Calculated properties

1. TaSiC2 (P63mc): DFT (PBEsol) formation energy 0.1 eV per atom
2. Zn4ScNaN4 (P2/m), neutral zinc vacancy (VZn) (4-fold site), 30-atom cell, chemical potentials of the pure elements: RPBE (remark: doubtful: it includes the strain energy of another functional's geometry) formation energy 2.1 eV
3. (11-20)-oriented CuPt-ordered AlGaAs2 surface (R3m), 4.1 Å thin film: HSE06@PBE electron affinity 3.4 eV
4. TaNbSi2C4 (P3m1), neutral C vacancy (next to 3 Si and 1 Ta), 32-atom cell: DFT (PBE) density of states within about 0.4 eV of the Fermi level 0.432 states/eV per atom